{"compound": "an O vacancy near the interface of amorphous HfO2 on amorphous Al2O3", "system": "1.9 Å into the amorphous Al2O3 from interface 1", "method": "TASK", "remark": "one site in one model; shallow levels aren't counted; a lower structure may be missing", "stable charge with the Fermi level at the VBM of amorphous HfO2 [e]": 2, "stable charge with the Fermi level at the CBM of amorphous HfO2 [e]": 0.00}
{"compound": "missing O atom near the interface of amorphous HfO2 with amorphous SiO2, atomistic model 2", "system": "within non-crystalline HfO2, 0.3 Å from interface no. 1", "method": "r2SCAN meta-GGA", "remark": "one site in one model; shallow levels aren't counted; a lower structure may be missing", "stable charge with the Fermi level at the VBM of amorphous HfO2 [e]": 2, "stable charge with the Fermi level at the CBM of amorphous HfO2 [e]": 0.00}